Crystal & Space group & Functional & Result \\
\hline
KBa4Bi3O & I4/mcm & r2SCAN+rVV10 & rms thermal displacement of K atoms parallel to c at 298 K 0.242 Å; 298 K rms displacement ⟨u_⊥c²⟩^(1/2) of potassium atoms 0.129 Å; rms thermal displacement of Ba atoms parallel to c at 298 K 0.113 Å; 298 K rms displacement ⟨u_⊥c²⟩^(1/2) of barium atoms 0.120 Å; rms thermal displacement of Bi atoms parallel to c at 298 K 0.124 Å; 298 K rms displacement ⟨u_⊥c²⟩^(1/2) of bismuth atoms 0.114 Å \\
trigonal BaPdV$_{2}$O$_{8}$ (barium palladium vanadium oxide) & P$\bar{3}$, no. 147 & DFT-r2SCAN & rms thermal displacement of Ba atoms parallel to c at 298 K 0.090 Å; 298 K rms displacement ⟨u_⊥c²⟩^(1/2) of barium atoms 0.116 Å; rms thermal displacement of Pd atoms parallel to c at 298 K 0.077 Å; 298 K rms displacement ⟨u_⊥c²⟩^(1/2) of palladium atoms 0.065 Å; rms thermal displacement of V atoms parallel to c at 298 K 0.082 Å; 298 K rms displacement ⟨u_⊥c²⟩^(1/2) of vanadium atoms 0.074 Å \\
monoclinic LiSrBO$_{3}$ & P2$_{1}$/c, no. 14 & DFT-r2SCAN & rms displacement u$_{rms}$ of B along [100] at T = 298 K 0.088 Å; rms displacement u$_{rms}$ of B along [010] at T = 298 K 0.078 Å; rms thermal displacement of B atoms parallel to c at 298 K 0.083 Å; rms displacement u$_{rms}$ of O along [100] at T = 298 K 0.109 Å; rms displacement u$_{rms}$ of O along [010] at T = 298 K 0.092 Å; rms thermal displacement of O atoms parallel to c at 298 K 0.099 Å \\
monoclinic NiGa$_{2}$GeO$_{6}$ & C2/c, no. 15 & r2SCAN+U & rms displacement u$_{rms}$ of Ni along [100] at T = 298 K 0.069 Å; rms displacement u$_{rms}$ of Ni along [010] at T = 298 K 0.060 Å; rms thermal displacement of Ni atoms parallel to c at 298 K 0.059 Å; rms displacement u$_{rms}$ of Ga along [100] at T = 298 K 0.062 Å; rms displacement u$_{rms}$ of Ga along [010] at T = 298 K 0.065 Å; rms thermal displacement of Ga atoms parallel to c at 298 K 0.061 Å \\
ZrGe & Pnma & DFT-r2SCAN & rms displacement u$_{rms}$ of Zr along [100] at T = 298 K 0.065 Å; rms displacement u$_{rms}$ of Zr along [010] at T = 298 K 0.065 Å; rms thermal displacement of Zr atoms parallel to c at 298 K 0.063 Å; rms displacement u$_{rms}$ of Ge along [100] at T = 298 K 0.070 Å; rms displacement u$_{rms}$ of Ge along [010] at T = 298 K 0.067 Å; rms thermal displacement of Ge atoms parallel to c at 298 K 0.070 Å \\
tetragonal HfTaVO$_{6}$ (hafnium tantalum vanadium oxide) & P4$_{2}$nm, no. 102 & r2SCAN+U & rms thermal displacement of O atoms parallel to c at 298 K 0.072 Å; 298 K rms displacement ⟨u_⊥c²⟩^(1/2) of oxygen atoms 0.078 Å \\
orthorhombic Cs$_{2}$Ag$_{2}$ZrTe$_{4}$ (cesium silver zirconium telluride) & C222, no. 21 & r2SCAN+rVV10 & rms displacement u$_{rms}$ of Zr along [100] at T = 298 K 0.104 Å; rms displacement u$_{rms}$ of Zr along [010] at T = 298 K 0.115 Å; rms thermal displacement of Zr atoms parallel to c at 298 K 0.104 Å; rms displacement u$_{rms}$ of Te along [100] at T = 298 K 0.128 Å; rms displacement u$_{rms}$ of Te along [010] at T = 298 K 0.139 Å; rms thermal displacement of Te atoms parallel to c at 298 K 0.129 Å \\
kappa-Ga$_{2}$O$_{3}$ & Pna2$_{1}$, no. 33 & DFT-r2SCAN & rms displacement u$_{rms}$ of Ga along [100] at T = 298 K 0.063 Å; rms displacement u$_{rms}$ of Ga along [010] at T = 298 K 0.067 Å; rms thermal displacement of Ga atoms parallel to c at 298 K 0.067 Å; rms displacement u$_{rms}$ of O along [100] at T = 298 K 0.072 Å; rms displacement u$_{rms}$ of O along [010] at T = 298 K 0.076 Å; rms thermal displacement of O atoms parallel to c at 298 K 0.078 Å \\
Aurivillius-phase Bi$_{2}$W$_{2}$O$_{9}$ & Pbcn, no. 60 & DFT-r2SCAN & rms displacement u$_{rms}$ of Bi along [100] at T = 298 K 0.084 Å; rms displacement u$_{rms}$ of Bi along [010] at T = 298 K 0.081 Å; rms thermal displacement of Bi atoms parallel to c at 298 K 0.086 Å; rms displacement u$_{rms}$ of W along [100] at T = 298 K 0.059 Å; rms displacement u$_{rms}$ of W along [010] at T = 298 K 0.060 Å; rms thermal displacement of W atoms parallel to c at 298 K 0.059 Å \\
rhombohedral Ba$_{3}$YRhO$_{6}$ (barium yttrium rhodium oxide) & R$\bar{3}$c, no. 167 & DFT-r2SCAN & rms thermal displacement of O atoms parallel to c at 298 K 0.079 Å; 298 K rms displacement ⟨u_⊥c²⟩^(1/2) of oxygen atoms 0.087 Å \\
α-BaCaAlF$_{7}$ & - & DFT-r2SCAN & rms displacement u$_{rms}$ of Ba along [100] at T = 298 K 0.099 Å; rms displacement u$_{rms}$ of Ba along [010] at T = 298 K 0.100 Å; rms thermal displacement of Ba atoms parallel to c at 298 K 0.086 Å; rms displacement u$_{rms}$ of Ca along [100] at T = 298 K 0.084 Å; rms displacement u$_{rms}$ of Ca along [010] at T = 298 K 0.085 Å; rms thermal displacement of Ca atoms parallel to c at 298 K 0.087 Å \\
rhombohedral Sr$_{2}$Hf$_{7}$O$_{16}$ (strontium hafnium oxide) & R$\bar{3}$, no. 148 & DFT-r2SCAN & rms thermal displacement of Sr atoms parallel to c at 298 K 0.067 Å; 298 K rms displacement ⟨u_⊥c²⟩^(1/2) of strontium atoms 0.071 Å; rms thermal displacement of Hf atoms parallel to c at 298 K 0.053 Å; 298 K rms displacement ⟨u_⊥c²⟩^(1/2) of hafnium atoms 0.056 Å; rms thermal displacement of O atoms parallel to c at 298 K 0.071 Å; 298 K rms displacement ⟨u_⊥c²⟩^(1/2) of oxygen atoms 0.072 Å \\
InCrF4 & C2/c & r2SCAN+U & rms displacement u$_{rms}$ of F along [100] at T = 298 K 0.123 Å; rms displacement u$_{rms}$ of F along [010] at T = 298 K 0.116 Å; rms thermal displacement of F atoms parallel to c at 298 K 0.118 Å \\
orthorhombic Sr$_{2}$MgSbAs & Cmc2$_{1}$, no. 36 & r2SCAN+rVV10 & rms displacement u$_{rms}$ of Sb along [100] at T = 298 K 0.091 Å; rms displacement u$_{rms}$ of Sb along [010] at T = 298 K 0.101 Å; rms thermal displacement of Sb atoms parallel to c at 298 K 0.094 Å; rms displacement u$_{rms}$ of As along [100] at T = 298 K 0.088 Å; rms displacement u$_{rms}$ of As along [010] at T = 298 K 0.104 Å; rms thermal displacement of As atoms parallel to c at 298 K 0.114 Å \\
monoclinic Ca$_{2}$ZrWO$_{6}$ (calcium zirconium tungsten oxide) & P2$_{1}$/c, no. 14 & r2SCAN+U & rms displacement u$_{rms}$ of Ca along [100] at T = 298 K 0.084 Å; rms displacement u$_{rms}$ of Ca along [010] at T = 298 K 0.079 Å; rms thermal displacement of Ca atoms parallel to c at 298 K 0.090 Å; rms displacement u$_{rms}$ of Zr along [100] at T = 298 K 0.060 Å; rms displacement u$_{rms}$ of Zr along [010] at T = 298 K 0.056 Å; rms thermal displacement of Zr atoms parallel to c at 298 K 0.060 Å \\
orthorhombic Ca$_{5}$Sb$_{2}$Te$_{2}$ & Cmce, no. 64 & r2SCAN+rVV10 & rms displacement u$_{rms}$ of Te along [100] at T = 298 K 0.090 Å; rms displacement u$_{rms}$ of Te along [010] at T = 298 K 0.123 Å; rms thermal displacement of Te atoms parallel to c at 298 K 0.128 Å \\